First-principles data

N diffusion along the Σ7(321)[-111] STGB in fcc Ir; RPBE (remark: the same calculation in r2SCAN missed its lab check); energy of substitutional N above the most favourable N configuration there: 0.43 eV; interstitial nitrogen energy relative to the most stable nitrogen state there: 0.00 eV
solid AgCl (space group Fm-3m), etch reaction AgCl(s) + THF(g) → AgCl(THF)(g); ωB97M-V//r2SCAN+rVV10 (remark: only r2SCAN+rVV10 has a lab check's verdict); overall ΔE per removed atom: 1.41 eV
diamond cubic Si (space group Fd-3m), substitutional arsenic atom neighboring the chlorine interstitial (As_Si–Cl_i), net spin moment: 0 μB for charge +2, 1 μB for charge +1; hybrid DFT (HSE06) (remark: one charge is never the lowest (negative U); the pair isn't bound at some charges; such energies were too low in their lab check); vertical emission energy for radiative capture of an electron by the defect in charge state +2: 0.37 eV; vertical excitation energy from the defect level to the CBM, initial charge state +1: 0.81 eV; vertical emission energy for radiative capture of a hole by the defect in charge state +1: 0.33 eV; vertical excitation energy from the VBM to the defect level, initial charge state +2: 0.77 eV
bromellite (BeO), tungsten substitutional on beryllium (W_Be); hybrid DFT (HSE06) (remark: spin-orbit coupling matters here, and is left out; less sure for a partly filled d or f shell; the host's gap may be too narrow); triple acceptor level (2-/3-) above Ev: 8.35 eV; triple acceptor level (2-/3-) below Ec: 1.22 eV; transition level (3-/4-) above Ev: 8.66 eV; transition level (3-/4-) below Ec: 0.90 eV